According to HSE06 on r²SCAN geometries, a Zn atom (bonded to 4 O; 1.72 Å from the defect) at an O vacancy (charge 0; the missing O was bonded to 1 In, 1 Ga and 2 Zn; nearest metals Zn at 1.4 Å, Zn at 1.7 Å, In at 2.3 Å, Ga at 2.7 Å and Ga at 3.1 Å) in melt-quenched amorphous InGaZnO4 (quench rate 3 K/ps) (remark: such values missed their lab check; a learned potential made the glass; includes a lasting rearrangement of the glass) has a ⁶⁷Zn C_Q of 16.0 MHz.